Task: estimate the r2SCAN ΔSCF on r2SCAN+rVV10 geometries result for a surface O atom (bonded to 2 Si, and to Al of the adsorbate; 1.0 Å below the adsorbate-free surface's top heavy atom) beside intact adsorbed AlMe2(OiPr) on amorphous SiO$_{2}$ with 4.1 OH groups/nm² (coverage 0.69 per nm²) (remark: its lab check passed, but had no case like this; one small patch, and a learned potential made the glass; the surface is metastable, as it has a lower form; at best metastable, as a reacted form is lower).
Answer: core-level O 1s binding energy (from the vacuum level of the adsorbate-free surface, calibrated to one measured line) 537.70 eV, core-level O 1s binding-energy shift (relative to the substrate's own line) -0.50 eV, initial-state part of the O 1s shift (relative to the substrate's own line) -0.25 eV and final-state (screening) part of the O 1s shift (relative to the substrate's own line) -0.25 eV

Task: estimate the r2SCAN ΔSCF on r2SCAN+rVV10 geometries result for an O atom (bonded to C and Ti; accepting 2 H bonds from O; one of 4 alike) of intact adsorbed Ti(OiPr)4 on α-Al$_{2}$O$_{3}$ (0001) (hydroxylated, bridging OH: 15.3 nm⁻²) (coverage 0.73 per nm²) (remark: its lab check passed, but had no case like this).
Answer: core-level O 1s binding energy (from the vacuum level of the adsorbate-free surface, calibrated to one measured line) 535.61 eV, core-level O 1s binding-energy shift (relative to the substrate's own line) 1.37 eV, initial-state part of the O 1s shift (relative to the substrate's own line) 1.76 eV and final-state (screening) part of the O 1s shift (relative to the substrate's own line) -0.39 eV

Q: What does HSE06 ΔSCF on r2SCAN+rVV10 geometries give for an O atom (bonded to H and C, and to Hf of the surface) of intact adsorbed EtOH on amorphous HfO2 with 6.7 OH per nm² (coverage 0.84 per nm²) (remark: its lab check passed, but had no case like this; one small patch, and a learned potential made the glass)?
A: The core-level O 1s binding energy (from the vacuum level of the adsorbate-free surface, calibrated to one measured line) is 538.07 eV and the core-level O 1s binding-energy shift (relative to the substrate's own line) is 3.72 eV.